Computed values

Zr3ZnN in Cmcm was studied in DFT-r2SCAN, where its crystal density equals 6.85 g cm⁻³, its decomposition energy (negative if stable) equals -55 meV per atom, its cohesion energy equals 5.68 eV atom⁻¹ and its density of states at the Fermi level equals 0.67 per eV per atom.
NaSiO3H in P1 was studied in r²SCAN+rVV10, where its crystal density equals 2.43 g cm⁻³ and its cohesion energy equals 5.13 eV atom⁻¹.